{"formula": "monoclinic (P21/c) HfO2 with Si on 6.25% of the cation sites", "case": "clamped to the polar phase's (001) plane at +1% biaxial strain, in its own lowest orientation, one quasi-random Hf30Si2O64 cell", "xc": "r²SCAN+rVV10", "mean Bader charge of Si [e]": 3.29, "mean Bader charge of Hf [e]": 2.72, "mean Bader charge of O [e]": -1.38}
{"formula": "Si:Hf0.5Zr0.5O2, monoclinic P21/c, with Si on 3.12% of cation sites and uncompensated V_O on 3.12% of O sites", "case": "stress-free, one quasi-random Zr16Hf15SiO62 cell", "xc": "r²SCAN+rVV10", "mean Bader charge of Si [e]": 1.95, "mean Bader charge of Hf [e]": 2.71, "mean Bader charge of Zr [e]": 2.60, "mean Bader charge of O [e]": -1.36}
{"formula": "Si-doped t-Hf0.5Zr0.5O2 (P42/nmc, 6.25% Si on cation sites)", "case": "clamped to the polar phase's (001) plane at -1% biaxial strain, in its own lowest orientation, one quasi-random Hf15Zr15Si2O64 cell", "xc": "r²SCAN+rVV10", "remark": "the tetragonal cell is distorted, and is tetragonal only on average", "mean Bader charge of Si [e]": 3.31, "mean Bader charge of Hf [e]": 2.73, "mean Bader charge of Zr [e]": 2.70, "mean Bader charge of O [e]": -1.38}
{"formula": "antipolar o-ZrO2 (Pbca) with Si substituted at 6.25% of the cation sites", "case": "stress-free, one quasi-random Zr30Si2O64 cell", "xc": "r²SCAN+rVV10", "mean Bader charge of Si [e]": 3.27, "mean Bader charge of Zr [e]": 2.69, "mean Bader charge of O [e]": -1.36}